- La$_{3}$HgO$_{2}$ (lanthanum mercury oxide) (space group P4mm, #99): DFT (r2SCAN) (remark: the magnetic order is undecided) largest local moment 0.11 μ_B, saturation magnetic polarisation J$_{s}$ 0.06 T, absolute DOS spin polarization at E$_{F}$ 22 %
- Cu$_{2}$GaAlTe$_{4}$ (copper gallium aluminum telluride) (space group I$\bar{4}$2m, #121): r2SCAN+rVV10 mass density 5.65 g/cc, energy relative to competing phases 9 meV/atom, atomization energy per atom 3.48 eV per atom